[DFT (LDA)] NbRuGe (space group P-6m2, hexagonal): formation energy = -0.43 eV/atom